We ran HSE on Ni2AuCuSn4 (space group P-3m1) and found that its ΔEf is -0.20 eV per atom.
We ran MACE-MPA-0 (machine-learned potential) on CoCu4 (space group P42/m) and found that its ΔEf is 0.10 eV per atom.